First-principles data

| Crystal | Symmetry | Functional | r2SCAN magnetic anisotropy constant K [MJ/m³] | E_MCA per magnetic atom from r2SCAN [meV] | r2SCAN orbital moment on the atom with the largest magnetic moment [μ_B] |
|---|---|---|---|---|---|
| MnRh2Sb | I4/mmm, no. 139 | r2SCAN with spin-orbit coupling in second variation | -0.41 | -0.155 | 0.014 |
| NiMn4W | P4/mmm, no. 123 | r2SCAN with spin-orbit coupling in second variation | -9.19 | -0.776 | 0.004 |
| Fe3MnZr2 | R-3m, no. 166 | r2SCAN with spin-orbit coupling in second variation | 0.48 | 0.045 | -0.006 |
| Fe2RbBr7 | C2, no. 5 | r2SCAN with spin-orbit coupling in second variation | 0.04 | 0.043 | 0.057 |
| Cs2TcI6 | P-3m1 | r2SCAN with spin-orbit coupling in second variation | 0.03 | 0.071 | 0.069 |
| Mn3CaGeO8 | Cm, no. 8 | r2SCAN with spin-orbit coupling in second variation | 0.01 | 0.003 | -0.002 |
| PtNiFe2 | I-4m2, no. 119 | r2SCAN with spin-orbit coupling in second variation | 1.04 | 0.110 | 0.055 |
| ilmenite-type manganese metatitanate | - | r2SCAN with spin-orbit coupling in second variation | 0.08 | 0.028 | -0.002 |
| gamma-lithium iron dioxide | - | r2SCAN with spin-orbit coupling in second variation | 0.88 | 0.197 | 0.015 |
| NaFeO2 | P41212 | r2SCAN with spin-orbit coupling in second variation | 0.00 | 0.000 | 0.012 |
| TlRuF6 | R-3m | r2SCAN with spin-orbit coupling in second variation | -0.70 | -0.563 | -0.030 |